First-principles data

Within r2SCAN+rVV10, Rb4HCl2F (P2/m, no. 10) is found to have a distance to the convex hull of 27 meV per atom, a cohesion energy of 3.06 eV per atom and a theoretical density of 3.10 g/cm3.
Within r2SCAN, Ti4CoS8 (C2/m, no. 12) is found to have a volume scaling exponent of the magnetic moment of 2.42 and a bulk modulus B of 61.8 GPa.
Na2UO5B (Cmcm, no. 63) was studied in r2SCAN+U, where its shear modulus equals 45.5 GPa, its Young's modulus E equals 114 GPa, its Poisson ratio (ν) equals 0.25, its theoretical density equals 5.42 g/cm3, its bulk modulus B equals 63.5 GPa and its elastic anisotropy index Aᵁ equals 1.8.
IrFeBi2O8 (Cmmm, no. 65) was studied in r2SCAN+U, where its Ir–O nearest-neighbor distance equals 1.91 Å, its Fe–O nearest-neighbor distance equals 1.98 Å and its Bi–O nearest-neighbor distance equals 2.16 Å.
MnW5Nb6 (Immm, no. 71) was studied in r2SCAN, where its Fermi-level density of states g(E_F) in the presence of SOC equals 0.58 per eV per atom and its E_coh with spin-orbit coupling equals 6.60 eV per atom.
Within r2SCAN, Ir5Hf2Ge (Pbam, no. 55) is found to have a cell volume per atom of 15.4 Å^3/atom.
PtLi2P2 (P4/mbm, no. 127) was studied in r2SCAN, where its real part of the dielectric function at 633 nm equals 6.8 and its imaginary part of the dielectric constant at a wavelength of 633 nm equals 2.7.
K2PtN3O6Cl3 (P21/m, no. 11) was studied in r2SCAN, where its cell volume per atom equals 17.9 Å^3/atom.